Zr4PN3 (Pm-3m) / LDA / formation energy -1.68 eV per atom
KInS2 (R-3m) / WC / formation energy -1.05 eV per atom
Ca6Ni3Pd2Rh (Immm) / PET-OMat-S (machine-learned potential) / formation energy -0.24 eV per atom
CsZnInBr4Cl2 (C2) / r2SCAN / formation energy -1.45 eV per atom